DFT results

Q: What does PBEsol give for the band of the Hf-O stretch of OH bonded to Hf (one mode per cell) at the reacting site before the step Hf-O-H* + Zr(NMe2)4 → Hf-O-Zr(NMe2)3* + HNMe2 (earlier: HfCl4 binds at O-H and loses Cl as HCl, then H2O replaces the grafted group's Cl with OH, releasing HCl (three times)) on α-cristobalite SiO2(101) with 4.9 single silanols per nm² (1.6 nm² cell) (remark: not checked against measurements; less sure, as it couples to atoms that were held)?
A: The per-cell infrared absorption intensity for light polarized normal to the surface is 71 km/mol.

Q: What does PBEsol give for perovskite CaTiO3 with 2 Na for Ca and 1 O vacancy in 8 formula units (lowest arrangement found, stress-free, space group P1, pseudocubic axes a ≤ b ≤ c) (remark: the same calculation in PBEsol on the r2SCAN+rVV10 structure missed its lab check)?
A: The electronic contribution to the permittivity along a is 5.89, the high-frequency dielectric constant along b is 5.73 and the optical permittivity ε∞ along c is 5.61.

Q: What does r²SCAN give for F on O's site next to F on O's site in cubic Y2O3 [Ia-3] (charge 0) (remark: such values missed their lab check, which had only other elements)?
A: The Y 3d EB(defective) − EB(pristine) in the initial-state picture for an atom 1.7 Å from the defect centre is 0.38 eV, the Y 3d EB(defective) − EB(pristine) in the initial-state picture for an atom 2.6 Å from the defect centre is 0.18 eV, the Y 3d EB(defective) − EB(pristine) in the initial-state picture for an atom 2.8 Å from the defect centre is 0.33 eV, the Y 3d EB(defective) − EB(pristine) in the initial-state picture for an atom 3.2 Å from the defect centre is 0.03 eV, the Y 3d binding energy shift from the defect-free crystal in the initial-state approximation, for one atom 3.4 Å from the defect centre (lower value of 2 site types at this distance) is 0.14 eV and the initial-state Y 3d core-level binding energy shift relative to the pristine crystal for an atom 3.4 Å from the defect center (higher value of 2 inequivalent site types at that distance) is 0.23 eV.

Q: What does r2SCAN+rVV10 give for Al2Se2Te quintuple layer of α-In2Se3 type (Te-Al-Se-Al-Se from the top) (the polar form is the one with its fourfold metal below, uniform polarization reversal at fixed lattice, starting with the fourfold metal below and sixfold above, s is the path length over all atoms) (remark: not checked against measurements)?
A: The height of the central anion layer above the metals' mean position at s = 0.34 Å is 0.38 Å, the height of the central anion layer above the metals' mean position at s = 0.69 Å is 0.35 Å, the height of the central anion layer above the metals' mean position at s = 1.03 Å is 0.31 Å, the height of the central anion layer above the metals' mean position at s = 1.38 Å is 0.25 Å, the height of the central anion layer above the metals' mean position at s = 1.84 Å is 0.15 Å and the height of the central anion layer above the metals' mean position at s = 2.17 Å is 0.07 Å.

Q: What does ωB97X-D3(BJ) give for gaseous SnMe3(NiPr2)⁺ (doublet, cation of: (diisopropylamido)trimethyltin)?
A: The distance between the central Sn atom and a coordinating C atom is 2.112 Å, the Sn–N interatomic distance is 2.184 Å, the smallest angle between two Sn–C bonds at the same Sn atom is 114 °, the largest C–Sn–C bond angle is 117 °, the minimum C-Sn-N angle is 97 ° and the maximum bond angle θ(C-Sn-N) is 111 °.

Task: estimate the r2SCAN+rVV10//rev-vdW-DF2 result for H loss from SiHCl3* to give SiCl3* and H* on the Si-terminated (10-12) facet of NbSi2 already carrying 6.5 Br adatoms per nm² (1.53 nm² cell) (remark: the same calculation in rev-vdW-DF2 missed its lab check on clean surfaces' barriers; the surface itself rearranges; the barrier may be too high, as the path starts above the reactants' lowest state; the layer rearranges into a higher form than its reference, and a lower one may exist).
Answer: activation barrier relative to the adsorbed reactant 1.45 eV

Q: What does HSE06 give for a Fe(Sn) center in rutile SnO2 (charge -1, 5 unpaired electrons)?
A: The on-site IFC of Fe (softest axis) is 10.8 eV/Å², the intermediate principal value of the onsite force-constant tensor Φii of the iron atom is 11.8 eV/Å² and the Fe self-force constant along the stiffest principal axis is 18.0 eV/Å².

Task: estimate the HSE06 result for a substitutional vanadium impurity at the Si site in beta-SiC (3C polytype, charge -1, spin 1, about Td symmetry, nucleus: C with 4 Si at 1.88 to 1.90 Å, 3.61 Å from the atom with the most spin, mean of 12 alike).
Answer: isotropic ¹³C hyperfine coupling constant -0.08 MHz, ¹³C anisotropic hyperfine parameter b (A∥ = a + 2b) 0.43 MHz and site spin magnetisation (Voronoi-cell integration) 0.000 electrons